Computed values

ωB97M-V//ωB97X-D3(BJ) gives gaseous YCp3 (name: tris(cyclopentadienyl)yttrium) a C 2p contribution to the orbital from which the electron is removed in vertical ionisation of 98 % and a √⟨r²⟩ of the orbital emptied upon vertical ionization of 2.9 angstrom.

ωB97M-V//ωB97X-D3(BJ) gives gaseous InMe2(acac) (name: (acetylacetonato)dimethylindium) a C 2p contribution to the orbital from which the electron is removed in vertical ionisation of 61 %, an O 2p contribution to the orbital from which the electron is removed in vertical ionisation of 34 % and a √⟨r²⟩ of the orbital emptied upon vertical ionization of 2.0 angstrom.

ωB97M-V//ωB97X-D3(BJ) predicts that gaseous BCl2(acac) (name: (acetylacetonato)dichloroborane) has a C 2p contribution to the orbital from which the electron is removed in vertical ionisation of 55 %, an O 2p contribution to the orbital from which the electron is removed in vertical ionisation of 32 %, a Cl 3p contribution to the orbital from which the electron is removed in vertical ionisation of 9 % and a √⟨r²⟩ of the orbital emptied upon vertical ionization of 1.9 angstrom.

ωB97M-V//ωB97X-D3(BJ) gives gaseous HfCpMe3 (name: (cyclopentadienyl)trimethylhafnium) a C 2p contribution to the orbital from which the electron is removed in vertical ionisation of 83 %, a Hf 5d contribution to the orbital from which the electron is removed in vertical ionisation of 8 % and a √⟨r²⟩ of the orbital emptied upon vertical ionization of 2.3 angstrom.